magnesium orthogermanate (Mg$_{2}$GeO$_{4}$) (space group I-42d, tetragonal) by r2SCAN → fraction of the positive contribution to thermal expansion canceled by modes with negative Grüneisen parameters at 300 K (r2SCAN) 66 %, orientationally averaged coefficient of linear thermal expansion α$_{L}$ at 300 K from fully quasiharmonic r²SCAN calculations 1.3 ppm/°C
Al2O3 (space group Pnma), (001) surface by r2SCAN → surface energy 0.8 J/m²; vs expt.: Al2O3 (phase not stated): mean surface energy 0.905 J/m² (face)
Mo$_{2}$VLa$_{2}$TlO$_{12}$ (space group P-1, triclinic) by Boltzmann equation in r2SCAN → ratio of coherence conductivity κ$_{c}$ to total lattice thermal conductivity κ$_{L}$ at 300 K (BTE with the r2SCAN functional) 52.29 %, max-to-min anisotropy ratio of the phonon thermal conductivity at 300 K from r²SCAN BTE calculations 1.66, lowest principal lattice thermal conductivity at 300 K from the phonon Boltzmann equation with r2SCAN force constants 0.56 W/m·K, r2SCAN average phonon linewidth-to-frequency ratio at 300 K 4.6 %, average lattice thermal conductivity at 300 K from the Boltzmann transport equation with r2SCAN 0.79 W/m·K
Cs$_{2}$Te$_{2}$S (space group P2$_{1}$, monoclinic), (001) facet by r2SCAN+rVV10 → surface energy 0.2 J/m²
SnAu$_{3}$KSi$_{2}$Te$_{6}$ (space group P312, trigonal), (21-30) facet by r2SCAN+rVV10 → surface energy 0.3 J/m²
alpha-trimagnesium dibismuthide (space group P-3m1, trigonal) by r2SCAN → E$_{form}$ -0.3 eV per atom; vs expt.: formation enthalpy -155 kJ/mol (La2O3 type (D5_2), 298 K)
MgScCN3 (space group R3m) by r2SCAN → computed VBM–CBM gap 3.0 eV
wurtzite GeSi (space group P6$_{3}$mc, hexagonal) by Meep, on r2SCAN with the gap of HSE06 → wire grid polarizer contrast ratio at 365 nm 29.4 dB, optical transmission through the wire-grid polarizer (WGP) at 365 nm 42 %
Al$_{2}$MnNiO$_{6}$ (space group R3, rhombohedral) by r2SCAN+U → shear elastic modulus 136 GPa, elastic modulus 342 GPa
Ni$_{3}$Cs$_{6}$As$_{2}$P$_{4}$ (space group Cmcm, orthorhombic) by DD-RSH-CAM with spin-orbit coupling → computed VBM–CBM gap 2.2 eV
LiTaFeGe (space group F-43m) by r2SCAN+rVV10 → mass density 10.55 g/cc, atomisation energy per atom 4.93 eV per atom
Ga2Al4O9 (space group P63cm) by r2SCAN → computed VBM–CBM gap 3.5 eV
Ti$_{6}$LiN$_{7}$ (space group R-3, rhombohedral) by r2SCAN → E$_{form}$ -1.9 eV per atom
Pt2ThSe4 (space group I41/a) by r2SCAN+rVV10 → average volume per atom 23 A^3/atom
Al$_{2}$Cd$_{3}$MgNa$_{2}$Te$_{8}$ (space group P1, triclinic) by HSE06 → average volume per atom 35 A^3/atom
CuBe2BSe4 (space group I-42m), carriers: electrons by PBEsol, with HSE06's band energies → electron mobility along the highest-mobility axis (full matrix elements) 500 cm2/V·s, electron mobility perpendicular to the c axis in a tetragonal, trigonal or hexagonal crystal 500 cm2/V·s, electron mobility μ$_{n}$ parallel to c (tetragonal, trigonal or hexagonal symmetry) 210 cm2/V·s, electron weighted mobility μ$_{w}$ (mobility × DOS mass^(3/2)) 180 cm2/V·s, momentum relaxation time τ$_{m}$ of electrons 110 fs, magnitude of the Seebeck coefficient at an electron concentration of 10¹⁸ cm⁻³ in that model 380 uV/K
Co$_{3}$ZnS$_{4}$ (space group P-4m2, tetragonal) by r2SCAN → highest magnetic moment on any atom 2.21 μB, saturation magnetisation μ_0M_s 0.00 T, energy advantage of parallel spin alignment over the best alternative arrangement -187 meV per magnetic atom
lead platinum oxide PbPtO2 (space group Imma) by Meep, on r2SCAN with the gap of HSE06 → wire grid polarizer contrast ratio at 248 nm 39.3 dB, optical transmission through the wire-grid polarizer (WGP) at 248 nm 43 %
Sn$_{2}$Na$_{2}$Rb$_{2}$Sb$_{2}$BrCl (space group R3m, rhombohedral), temperature: 600, bands: hse06, carriers: electrons, doping: 19 by r2SCAN's bands fitted to HSE06's (with spin-orbit coupling) → E$_{g}$ used (HSE06+SOC) 1.28 eV
La2Sc2O5 (space group Pnma) by r2SCAN → mass density 5.61 g/cc, signed distance to the hull of all other phases (positive above) 70 meV atom⁻¹, atomisation energy per atom 6.83 eV per atom
GaAl7Te12 (space group Pm) by r2SCAN+rVV10 with independent particles and HSE06's gap → spread in the absorption edge across light polarizations 1.02 eV, ion-clamped dielectric constant within the independent-particle approximation (IPA) 7.44, theoretical maximum solar cell efficiency for a film 500 nm thick 16.3 %, α at λ = 589 nm 0.75 per μm
CuSeS (space group P2$_{1}$3, cubic) by r2SCAN+rVV10 → second-highest principal plasma energy divided by the highest 1, solar absorptivity of a planar surface 56 %, luminous transmittance in daylight (10 nm film) 63 %, Q$_{LSP}$ (−ε′/ε″) at 633 nm 0.00, reflectance at 633 nm 12 %, difference in reflectivity between polarization directions at a wavelength of 633 nm 0 points
BeCdS$_{2}$ (space group I-42d, tetragonal), carriers: holes by PBEsol, with HSE06's band energies → μ$_{h}$ (best axis, full matrix elements) 39 cm2/V·s, μ$_{h}$ ⊥ c (tetragonal, trigonal or hexagonal) 34 cm2/V·s, μ$_{p}$ ∥ c (uniaxial crystal) 39 cm2/V·s, weighted hole mobility μ(m*$_{DOS}$/m$_{e}$)^(3/2) 33 cm2/V·s, hole momentum relaxation time 19 fs, magnitude of the thermoelectric power α for hole doping of 10¹⁸ cm⁻³ within that model 480 uV/K
BiSnIn (space group R3m, rhombohedral) by r2SCAN+rVV10 → E$_{form}$ 0.0 eV per atom
Nb2Ni (space group Fmmm) by r2SCAN → magnetization M 0.0 μB/atom
Sn$_{2}$AlF$_{7}$ (space group C2/m, monoclinic) by r2SCAN → average volume per atom 16 A^3/atom
CaTa4O11 (space group P6322) by Boltzmann equation in the hybrid HSE06 → relative weight of the Wigner coherence term in κ$_{lat}$ at 300 K (BTE with the HSE06 hybrid functional) 29.17 %, κ$_{L}$,max/κ$_{L}$,min (HSE06, 300 K) 1.7, κ$_{L}$ along the lowest-κ$_{L}$ direction (HSE06, 300 K) 1.84 W/m·K, HSE06 average phonon linewidth-to-frequency ratio at 300 K 4.0 %, orientationally averaged κ$_{ph}$ at T = 300 K from the BTE with HSE06 force constants 2.30 W/m·K
Mo$_{7}$WO$_{24}$ (space group P1, triclinic) by r2SCAN+U → mass density 4.82 g/cc, signed distance to the hull of all other phases (positive above) 2 meV atom⁻¹
Ru$_{3}$Ba$_{4}$O$_{15}$ (space group Cmc2$_{1}$, orthorhombic) by HSE06 → computed VBM–CBM gap 1.7 eV
BSb3N (space group P321) by r2SCAN → imaginary part of the interband dielectric function averaged over 800–2500 nm 47.6, mean absorption cross section per unit volume of a small sphere in water at wavelengths from 700 to 1350 nm 2.2 μm² per μm³, mean absorption cross section per unit volume of a small sphere in water at wavelengths from 400 to 700 nm 7.9 μm² per μm³
La$_{6}$TlTe$_{8}$ (space group Fm-3m, cubic) by r2SCAN+rVV10 → K$_{0}$ 51 GPa
HfLu$_{4}$O$_{8}$ (space group Cmcm, orthorhombic) by r2SCAN → computed minimum vertical gap between the valence and conduction bands 3.94 eV